Compound; Case; Method; Remark; Transition-state Bader charge of the reacting O atom [e]; Transition-state Bader charge of the reacting Si atom [e]; Transition-state Bader charge of the reacting Mo atom [e]; Transition-state Bader charge of the reacting Cl atom [e]
amorphous SiO2 with 4.1 OH/nm²; "reaction O-[C3H9Si]* + MoO2Cl2 → O-MoO2Cl* + [C3H9Si]Cl at a full inhibitor layer of hexamethyldisilazane (bound by SiMe3(NHSiMe3) + H* → SiC3H9* + SiC3H11N; 2.8 per nm²), less one molecule per cell,, in-plane cell area 1.45 nm²"; r²SCAN+rVV10; "one patch of a glass that a learned potential made; the slab has a lower form"; -1.52; 2.87; 2.60; -0.63